Computed values

With hybrid DFT (HSE06), we obtain for Rb2ZrTiS5 (Cmc21) a calculated direct band gap of 2.70 eV and a calculated band gap including spin-orbit coupling of 2.58 eV.

With hybrid DFT (HSE06), we obtain for AgGaOS (P21/c) a calculated direct band gap of 2.07 eV and a calculated band gap including spin-orbit coupling of 1.91 eV.

With hybrid DFT (HSE06), we obtain for Cs3Ca2CdCl9 (No. 164) a calculated direct band gap of 6.07 eV and a calculated band gap including spin-orbit coupling of 5.90 eV.

Calculations on MgSnTe2 (No. 156) with hybrid DFT (HSE06) yield a calculated direct band gap of 1.83 eV, a calculated band gap including spin-orbit coupling of 1.53 eV and a calculated SOC-corrected minimum direct gap of 1.66 eV.

With GW (G0W0@r²SCAN), we obtain for KF·2H2O (No. 26) a calculated direct band gap of 10.13 eV, a VBM quasiparticle weight Z of 0.83 and a quasiparticle renormalization factor Z at the CBM of 0.90.

Calculations on NaAuH2 (No. 166) with hybrid DFT (HSE06) yield a calculated direct band gap of 2.75 eV, a calculated band gap including spin-orbit coupling of 2.48 eV and a calculated SOC-corrected minimum direct gap of 2.57 eV.

With hybrid DFT (HSE06), we obtain for uranyl molybdate (No. 14) a calculated direct band gap of 4.24 eV, a calculated band gap including spin-orbit coupling of 3.97 eV and a calculated SOC-corrected minimum direct gap of 4.00 eV.

With hybrid DFT (HSE06), we obtain for Cs2AmCl6 (I4/mmm) a calculated direct band gap of 1.86 eV.